Simulation summary

1. gas-phase dissociative electron attachment e⁻ + allyl → CH2CHCH⁻ + H, parent molecule: allyl radical: ωB97M-V//ωB97X-D3(BJ) (remark: not checked against measurements) thermodynamic threshold energy at 0 K 3.80 eV
2. Sb⁺ + Br + 2e⁻ channel of gas-phase SbBr electron ionization: PBE0-D3(BJ)//ωB97X-D3(BJ) (remark: not checked against measurements; an atom's spin-orbit lowering may be too small) thermodynamic threshold energy at 0 K 11.45 eV
3. the gas-phase dissociative ionization e⁻ + WF(OH) → W(OH) + F⁺ + 2 e⁻: r²SCAN-D4//ωB97X-D3(BJ) (remark: not checked against measurements; a ground state's spin is unsure) thermodynamic threshold energy at 0 K 23.88 eV
4. gas-phase dissociative electron attachment e⁻ + SiEt(NMe2) → Si(NMe2)⁻ + C2H5: B2GP-PLYP-D3(BJ)//ωB97X-D3(BJ) (remark: not checked against measurements; a ground state's spin is unsure) thermodynamic threshold energy at 0 K 2.72 eV
5. e + ScF → Sc+ + F- + e (ion-pair production, gas phase): ωB97M-V//ωB97X-D3(BJ) (remark: not checked against measurements; spin-contaminated) thermodynamic threshold energy at 0 K 9.24 eV
6. the gas-phase ion-pair formation e⁻ + MoMe(CO)3 → Mo(CO)3⁺ + CH3⁻ + e⁻: ωB97M-V//ωB97X-D3(BJ) (remark: not checked against measurements) thermodynamic threshold energy at 0 K 9.42 eV
7. the gas-phase dissociative electron attachment e⁻ + GaH2(NMe3) → GaH(NMe3) + H⁻: r²SCAN-D4//ωB97X-D3(BJ) (remark: not checked against measurements) thermodynamic threshold energy at 0 K 1.48 eV
8. ionizing electron–W(CO)₂(N₂) collision producing W(CO)₂ + N₂⁺ + 2e in the gas phase: r²SCAN-D4//ωB97X-D3(BJ) (remark: not checked against measurements) thermodynamic threshold energy at 0 K 17.20 eV
9. ClF₃⁻ formation by electron attachment to gas-phase ClF₄ with loss of a neutral fluorine atom: B2GP-PLYP-D3(BJ)//ωB97X-D3(BJ) (remark: not checked against measurements) thermodynamic threshold energy at 0 K -3.04 eV
10. gas-phase dissociative ionization e⁻ + Sn(iPr)(NMe2) → Sn(iPr) + NMe2⁺ + 2 e⁻: PBE0-D3(BJ)//ωB97X-D3(BJ) (remark: not checked against measurements; a ground state's spin is unsure; the ion is taken intact, though it has a lower isomer) thermodynamic threshold energy at 0 K 11.30 eV
11. the gas-phase dissociative ionization e⁻ + EtPO3H2 → CH3CHP(O)(OH)2 + H⁺ + 2 e⁻, parent molecule: ethylphosphonic acid: ωB97M-V//ωB97X-D3(BJ) (remark: not checked against measurements) thermodynamic threshold energy at 0 K 17.65 eV
12. reaction RuBr₂(g) + e⁻ → RuBr⁺(g) + Br⁻(g) + e⁻: B2GP-PLYP-D3(BJ)//ωB97X-D3(BJ) (remark: not checked against measurements) thermodynamic threshold energy at 0 K 8.15 eV
13. electron-induced loss of a singly charged fluorine cation from gas-phase SnH₂F₂ leaving neutral SnH₂F and 2 free electrons: B2GP-PLYP-D3(BJ)//ωB97X-D3(BJ) (remark: not checked against measurements) thermodynamic threshold energy at 0 K 22.39 eV
14. gas-phase dissociative ionization e⁻ + Ta(NtBu)(NH2) → Ta(NtBu) + NH2⁺ + 2 e⁻: B2GP-PLYP-D3(BJ)//ωB97X-D3(BJ) (remark: not checked against measurements; spin-contaminated) thermodynamic threshold energy at 0 K 15.10 eV
15. gas-phase dissociative electron attachment e⁻ + SbMe2(SMe) → SbMe2⁻ + SMe: PBE0-D3(BJ)//ωB97X-D3(BJ) (remark: not checked against measurements) thermodynamic threshold energy at 0 K 1.74 eV
16. electron-induced loss of a singly charged bromine cation from gas-phase SF₂Br leaving neutral SF₂ and 2 free electrons: B2GP-PLYP-D3(BJ)//ωB97X-D3(BJ) (remark: not checked against measurements) thermodynamic threshold energy at 0 K 12.21 eV
17. gas-phase dissociative electron attachment e⁻ + HfCl4(PMe3) → HfCl4⁻ + PMe3: ωB97M-V//ωB97X-D3(BJ) (remark: not checked against measurements) thermodynamic threshold energy at 0 K -0.13 eV
18. gas-phase ion-pair formation e⁻ + PhCHO → Ph⁻ + HCO⁺ + e⁻, parent molecule: benzaldehyde: B2GP-PLYP-D3(BJ)//ωB97X-D3(BJ) (remark: not checked against measurements) thermodynamic threshold energy at 0 K 11.32 eV
19. gas-phase dissociative electron attachment e⁻ + RuMeF2 → RuF2⁻ + CH3: r²SCAN-D4//ωB97X-D3(BJ) (remark: not checked against measurements) thermodynamic threshold energy at 0 K 0.18 eV
20. gas-phase dissociative ionization e⁻ + PMe2(NEt2) → PMe(NEt2) + CH3⁺ + 2 e⁻: ωB97M-V//ωB97X-D3(BJ) (remark: not checked against measurements) thermodynamic threshold energy at 0 K 12.71 eV
21. reaction WO₂Cl₂(g) + e⁻ → WOCl₂⁺(g) + O⁻(g) + e⁻: PBE0-D3(BJ)//ωB97X-D3(BJ) (remark: not checked against measurements) thermodynamic threshold energy at 0 K 14.24 eV
22. ionizing electron–V(SH)₂ collision producing V(SH) + SH⁺ + 2e in the gas phase: PBE0-D3(BJ)//ωB97X-D3(BJ) (remark: not checked against measurements) thermodynamic threshold energy at 0 K 13.66 eV
23. gas-phase dipolar dissociation e⁻ + Mo(CO)(PH₃) → Mo(CO)⁻ + PH₃⁺ + e⁻: B2GP-PLYP-D3(BJ)//ωB97X-D3(BJ) (remark: not checked against measurements; a ground state's spin is unsure; the neutral has a lower form) thermodynamic threshold energy at 0 K 10.42 eV
24. gas-phase negative ion formation via e⁻ + AlF₃(CO) → AlF₂(CO) + F⁻: PBE0-D3(BJ)//ωB97X-D3(BJ) (remark: not checked against measurements) thermodynamic threshold energy at 0 K 3.26 eV